{"formula": "smithsonite (zinc carbonate)", "case": "-3.6% uniaxial deformation along [0001], cell otherwise fixed", "xc": "AM05", "theoretical min. direct gap [eV]": 4.857}
{"formula": "galena (lead sulfide)", "sg": "Fm3̄m, cubic", "xc": "DFT-r2SCAN", "unit cell dimension a [Å]": 5.975, "ρ [g/cm3]": 7.452, "mean nearest-neighbour distance [Å]": 2.987, "shortest Pb–neighbor distance in the first coordination shell [Å]": 2.987, "d_max from Pb to its first coordination shell [Å]": 2.987, "measured": "a = 5.94 Å (cubic), density 7500 kg/m³ (cubic, 299 K)"}
{"formula": "ReSnS₂Se₂", "sg": "P3m1, trigonal", "xc": "r²SCAN+rVV10", "remark": "doubtful: it includes the strain energy of another functional's geometry", "formation energy [eV/atom]": -0.2}
{"formula": "In3Ga2P3As2", "sg": "Imm2", "xc": "DFT-PBEsol", "theoretical min. direct gap [eV]": 0.281}
{"formula": "ordered In₀.₇₅Ga₀.₂₅P", "sg": "P4̄3m, cubic", "case": "biaxially strained by -1% in the (001) plane", "xc": "DFT-PBEsol", "volume [Å³ per atom]": 24}
{"formula": "ordered MoS₁.₂₅Se₀.₇₅", "sg": "P3m1, trigonal", "case": "biaxially strained by +1% in the (0001) plane", "xc": "r²SCAN+D3(BJ)", "lowest zone-centre optic mode frequency (negative when imaginary) [cm⁻¹]": 18.66}
{"formula": "SbAlSe₂Te", "case": "isolated sheet", "xc": "DFT-PBEsol", "theoretical band-gap energy [eV]": 0.6}
{"formula": "Zn2SSe", "sg": "P63mc", "case": "+3% biaxial strain in the (0001) plane", "xc": "DFT-PBE", "theoretical min. direct gap [eV]": 1.284}